1. Mg4ZrN4 (P2/c): DFT-r2SCAN shear modulus G 68 GPa, Young's modulus 172 GPa
2. Sn₅O₈ (tin oxide) (Pca2₁): r2SCAN+rVV10 calculated energy band gap 0.33 eV
3. Sc₄In₂O₉ (scandium indium oxide) (P3̄c1), (011̄2) surface: G0W0@r2SCAN, with the vacuum from r2SCAN ionisation potential of the most stable crystal face from one-shot GW 7.23 eV, depth of the G0W0 conduction band minimum below the vacuum level at the most stable surface 1.39 eV
4. Pd₅Be₄P (palladium beryllium phosphide) (P4/mmm), (001) surface: RPBE RPBE adsorption energy of H -0.26 eV, RPBE adsorption energy of S -0.45 eV, RPBE adsorption energy difference E_ads(H) − E_ads(S) 0.19 eV
5. BaAl₂O₄ (barium aluminum oxide) (P6₃22): DD-r2SCANH with spin-orbit coupling DD-r2SCANH minimum direct gap minus fundamental gap 0.15 eV
6. CuBe₅O₆ (copper beryllium oxide) (P4₂/mmc), (101) surface: r2SCAN+U E_vac − EF 6.15 eV
7. Zr₂₇O₁₁ (zirconium oxide) (P321): DFT-r2SCAN volumetric mass density 6.74 g/cm^3, energy above the lowest-energy combination of other phases 69 meV/atom, E_coh 6.54 eV/atom, DOS(EF) 0.32 per eV per atom
8. Co₄La₃Si₃BI (Imm2): DFT-r2SCAN (remark: the magnetic order is undecided) maximum on-site magnetic moment 0.14 μB, magnetization 0.01 T, magnitude of the spin polarization at the Fermi level 23 %, lowest energy among non-FM spin configurations, referenced to FM 0.0 meV per magnetic atom
9. Ti₂PdSn intermetallic (Fm3̄m): DFT-PBEsol volumetric mass density 7.84 g/cm^3, energy above the lowest-energy combination of other phases 146 meV/atom, DOS(EF) 1.54 per eV per atom
10. (331)-oriented cubic Laves phase Be₂Cu surface: DFT-r2SCAN γ_surf 2.56 J m⁻²
11. RbSr2GdSn12O16 (P1): DFT-HSE06 calculated smallest direct band-gap energy Eg,dir 2.30 eV
12. Ca5Si2IF (I4/mcm): DFT-r2SCAN V/N 27.3 Å3/atom
13. Bi2WO6 (C2/m): r2SCAN+rVV10 volumetric mass density 9.42 g/cm^3, energy above the lowest-energy combination of other phases 21 meV/atom, E_coh 5.25 eV/atom [experiment: Bi2WO6 (Pca21): density 9.5 g/cm³]
14. Cs3LaH6 (Fm-3m): DFT-HSE06 calculated smallest direct band-gap energy Eg,dir 3.10 eV, calculated fundamental gap including spin–orbit effects 3.02 eV, volumetric mass density 3.15 g/cm^3, energy above the lowest-energy combination of other phases 148 meV/atom
15. YOBr (P4/nmm): an estimate of Ce³⁺'s light (r2SCAN+U ΔSCF and a learned potential's force constants, scaled to measurement) estimated Ce³⁺ 5d→4f emission energy 3.26 eV
16. TlSe-type TlInS2 (I4/mcm): r2SCAN+rVV10 magnetic moment 0.00 μB/atom
17. La3Al2O7 (I4/mmm): DFT-r2SCAN ΔEf -3.48 eV/atom
18. CuAl₅O₉ (copper aluminum oxide) (P3̄): DFT-HSE06 (remark: the magnetic order is undecided) maximum on-site magnetic moment 1.12 μB, magnetization 0.18 T, lowest energy among non-FM spin configurations, referenced to FM 0.0 meV per magnetic atom
19. BaAuC₄ (barium gold carbide) (P6/mmm): r2SCAN+rVV10 K0 97 GPa
20. CsSc₂PaS₄ (cesium scandium protactinium sulfide) (P6̄m2): DFT-r2SCAN volumetric mass density 5.39 g/cm^3, energy above the lowest-energy combination of other phases 42 meV/atom, E_coh 5.27 eV/atom, DOS(EF) 0.71 per eV per atom
21. Ir₄Cu₂Ga₉ intermetallic (P4̄c2): DFT-r2SCAN ΔEf -0.30 eV/atom
22. Li₃BiW₄O₁₆ (lithium bismuth tungsten oxide) (P2/c): r2SCAN+U magnetic moment 0.00 μB/atom
23. Sc₃Zr₂Sn₃ intermetallic (P6₃/mcm), (0001) surface: DFT-r2SCAN (remark: on (0001), next to Zr) dissociative adsorption barrier of gas-phase CH₄ (r2SCAN) 0.42 eV, ΔE‡_diss(CH₄*, r²SCAN) 0.67 eV, ETS for CH₄ dissociation in r2SCAN 0.42 eV
24. BaTaSe₃ (barium tantalum selenide) (P6₃/mmc): DFT-r2SCAN magnetic moment 0.00 μB/atom